According to PET-OMAD-S (machine-learned potential), LaPtPb2Si in I4mm (+2.4% uniaxial strain along [110]) has a volume of 24.4 Å³ per atom.
At the DFT (PBEsol) level, antifluorite magnesium germanide (+1% biaxial strain parallel to (111)) shows a volume of 21.8 Å³ per atom.
At the r²SCAN+D3(BJ) level, Sr3Ga3Ge2TaO14 in P321 (+1% biaxial strain in the (0001) plane) shows a volume of 13.6 Å³ per atom.
At the r2SCAN meta-GGA level, MgCeNi₂P₂ in P3̄m1 shows a volume of 15.6 Å³ per atom.
At the HSE06+D3 level, TiSn₃SSe₇ in P3m1 shows a volume of 25.2 Å³ per atom.
At the r²SCAN+rVV10 level, Mg2C3 in Pnnm (at 3 GPa) shows a volume of 12.0 Å³ per atom.
At the DFT (PBEsol) level, PbTa₅Ge₆ in Cmmm shows a volume of 18.6 Å³ per atom.
According to DFT-LDA, Sr₂MgSO₆ in Fm3̄m has a volume of 10.2 Å³ per atom.
According to DFT (PBEsol), NiWSe₄ in P2/c (uniaxially strained by -0.75% along [100]) has a volume of 18.4 Å³ per atom.
According to r²SCAN+rVV10, SnPSe in Pnna (-1% biaxial strain parallel to (001)) has a volume of 27.5 Å³ per atom.
At the DFT-LDA level, Sc2PbSb in Cmcm shows a volume of 23.5 Å³ per atom.
According to mBEEF, MnIr₃Al₂ in P3̄m1 has a volume of 13.2 Å³ per atom.